DFT results

an intermediate in the gas-phase exchange of ligands between HfHI3 and BH3 to give HfH2I2 and BH2I (2S+1 = 1, both reactant-side and product-side bonds present) was studied in PBE0-D3(BJ)//ωB97X-D3(BJ) (remark: not checked against measurements), where its relative enthalpy at 298 K (vs. separated reactants) equals -113.4 kJ/mol.
the gas-phase reactant complex of Sn(N(CH3)2)4 + CH3OH -> Sn(N(CH3)2)3(CH3O) + HN(CH3)2 (protolysis) (singlet spin state) was studied in PW6B95-D3(BJ)//ωB97X-D3(BJ) (remark: not checked against measurements), where its relative enthalpy at 298 K (vs. separated reactants) equals -27.3 kJ/mol.
an intermediate in the insertion reaction Ga(CH3)3 + SiHCl → Ga(SiHClCH3)(CH3)2 in the gas phase (singlet, whose only reacting bonds are the old Ga-C and the new Si-C, off the path) was studied in ωB97M-V//ωB97X-D3(BJ) (remark: not checked against measurements), where its relative enthalpy at 298 K (vs. separated reactants) equals -73.1 kJ/mol.
an intermediate in the gas-phase exchange of ligands between Zr(CH3)2Cl2 and Al(CH3)3 to give Zr(CH3)3Cl and Al(CH3)2Cl (2S+1 = 1, both reactant-side and product-side bonds present) was studied in PW6B95-D3(BJ)//ωB97X-D3(BJ) (remark: not checked against measurements), where its relative enthalpy at 298 K (vs. separated reactants) equals -63.0 kJ/mol.
Within ωB97M-V//ωB97X-D3(BJ), the reactant complex of the gas-phase ligand exchange Ti(N(CH3)2)4 + Al(CH3)2Cl → Ti(N(CH3)2)3Cl + Al(N(CH3)2)(CH3)2 (singlet spin state) (remark: not checked against measurements) is found to have a relative enthalpy at 298 K (vs. separated reactants) of -130.9 kJ/mol.
Within PW6B95-D3(BJ)//ωB97X-D3(BJ), the product complex of the gas-phase ligand exchange In(CH3)F2 + Al(CH3)3 → In(CH3)2F + Al(CH3)2F (singlet) (remark: not checked against measurements) is found to have a relative enthalpy at 298 K (vs. separated reactants) of -321.3 kJ/mol.
Within PW6B95-D3(BJ)//ωB97X-D3(BJ), the reactant complex of the gas-phase protolysis RuCl4 + (CH3)3CNH2 → Ru((CH3)3CNH)Cl3 + HCl (singlet) (remark: not checked against measurements; a ground state's spin is unsure; spin-contaminated) is found to have a relative enthalpy at 298 K (vs. separated reactants) of -105.4 kJ/mol.
Within PBE0-D3(BJ)//ωB97X-D3(BJ), the product complex of the gas-phase ligand exchange BH(CH3)2 + BH3 → BH2CH3 + BH2CH3 (singlet) (remark: not checked against measurements) is found to have a relative enthalpy at 298 K (vs. separated reactants) of -155.1 kJ/mol.
Within ωB97M-V//ωB97X-D3(BJ), the reactant-side complex (gas-phase protolysis, Ni(NH2)Cl + NH3 → Ni(NH2)2 + HCl) (triplet state) (remark: not checked against measurements) is found to have a relative enthalpy at 298 K (vs. separated reactants) of -99.1 kJ/mol.
Within ωB97M-V//ωB97X-D3(BJ), the product complex of the gas-phase reaction Mo(N(CH3)2)4 + cyclo[NHSiH2NHSiH2] → Mo(cyclo[NSiH2NHSiH2])(N(CH3)2)3 + HN(CH3)2 (singlet; second reactant: a molecular model of a silazane ring of two Si; surface modeled: silicon nitride) (remark: not checked against measurements; a structure keeps a stray imaginary mode) is found to have a relative enthalpy at 298 K (vs. separated reactants) of -41.1 kJ/mol.
the reactant-side complex (gas-phase protolysis, MoBr4 + N2H4 → Mo(NH2NH)Br3 + HBr) (triplet state) was studied in ωB97M-V//ωB97X-D3(BJ) (remark: not checked against measurements), where its relative enthalpy at 298 K (vs. separated reactants) equals -115.1 kJ/mol.
Within ωB97M-V//ωB97X-D3(BJ), the gas-phase complex formed between GaF3 and (CH3)3CNH2 before protolysis releases HF and leaves Ga((CH3)3CNH)F2 (singlet spin state) (remark: not checked against measurements) is found to have a relative enthalpy at 298 K (vs. separated reactants) of -180.0 kJ/mol.
the product complex of the gas-phase ligand exchange Hf(N(CH3)2)4 + SiH2I2 → Hf(N(CH3)2)3I + SiH2IN(CH3)2 (singlet spin state) was studied in PW6B95-D3(BJ)//ωB97X-D3(BJ) (remark: not checked against measurements), where its relative enthalpy at 298 K (vs. separated reactants) equals -151.6 kJ/mol.
the reactant complex of the gas-phase abstraction Ti(CH3)Cl3 + NH2 → Ti(CH2)Cl3 + NH3 (doublet) was studied in PW6B95-D3(BJ)//ωB97X-D3(BJ) (remark: not checked against measurements), where its relative enthalpy at 298 K (vs. separated reactants) equals -67.6 kJ/mol.
the product complex of the gas-phase ligand exchange SiHCl2CH2CH3 + Zn(C2H5)2 → SiHCl(CH2CH3)2 + Zn(C2H5)Cl (singlet) was studied in ωB97M-V//ωB97X-D3(BJ) (remark: not checked against measurements), where its relative enthalpy at 298 K (vs. separated reactants) equals -103.4 kJ/mol.
the reactant complex of the gas-phase reaction MoH2Cp2 + Si(NH2)(OSiH3)3 → MoH2(NH2)Cp + Si(OSiH3)3(cyclo[CHCHCHCHCH]) (singlet; second reactant: a molecular model of an amino group on oxide; surface modeled: silicon oxynitride) was studied in ωB97M-V//ωB97X-D3(BJ) (remark: not checked against measurements), where its relative enthalpy at 298 K (vs. separated reactants) equals -36.3 kJ/mol.
Within PW6B95-D3(BJ)//ωB97X-D3(BJ), the reactant complex of the gas-phase protolysis ZrF4 + H2O2 → Zr(OOH)F3 + HF (singlet) (remark: not checked against measurements) is found to have a relative enthalpy at 298 K (vs. separated reactants) of -62.7 kJ/mol.
Within ωB97M-V//ωB97X-D3(BJ), the reactant-side complex (gas-phase protolysis, Mo(CH3O)2Cl2 + CH3OH → Mo(CH3O)3Cl + HCl) (triplet state) (remark: not checked against measurements) is found to have a relative enthalpy at 298 K (vs. separated reactants) of -93.9 kJ/mol.
Within PW6B95-D3(BJ)//ωB97X-D3(BJ), the product complex of the gas-phase protolysis Ta(CH3O)4(OH) + H2O → Ta(CH3O)3(OH)2 + CH3OH (singlet) (remark: not checked against measurements) is found to have a relative enthalpy at 298 K (vs. separated reactants) of -38.9 kJ/mol.
the reactant complex of the gas-phase oxygen transfer Cu(acac) + N2O → CuO(acac) + N2 (singlet; acac: acetylacetonate) was studied in PBE0-D3(BJ)//ωB97X-D3(BJ) (remark: not checked against measurements), where its relative enthalpy at 298 K (vs. separated reactants) equals -70.0 kJ/mol.
the reactant complex of the gas-phase protolysis CoCl2 + CH3CH(CH3)OH → Co(CH3CH(CH3)O)Cl + HCl (quartet) was studied in PW6B95-D3(BJ)//ωB97X-D3(BJ) (remark: not checked against measurements), where its relative enthalpy at 298 K (vs. separated reactants) equals -95.0 kJ/mol.
the gas-phase reactant complex of Sn(N(CH3)2)4 + HCOOH -> Sn(N(CH3)2)3(HCOO) + HN(CH3)2 (protolysis) (singlet spin state) was studied in r²SCAN-D4//ωB97X-D3(BJ) (remark: not checked against measurements), where its relative enthalpy at 298 K (vs. separated reactants) equals -57.8 kJ/mol.
an intermediate of the gas-phase ligand exchange Rh(C2H4)2(acac) + AlCl3 → Rh(C2H4)2Cl + Al(acac)Cl2 (singlet, with both the old and the new bonds; acac: acetylacetonate) was studied in PBE0-D3(BJ)//ωB97X-D3(BJ) (remark: not checked against measurements), where its relative enthalpy at 298 K (vs. separated reactants) equals -142.7 kJ/mol.
the product complex of the gas-phase silylation MoCl4 + Si2Cl6 → Mo(SiCl3)Cl3 + SiCl4 (triplet) was studied in PBE0-D3(BJ)//ωB97X-D3(BJ) (remark: not checked against measurements), where its relative enthalpy at 298 K (vs. separated reactants) equals -27.9 kJ/mol.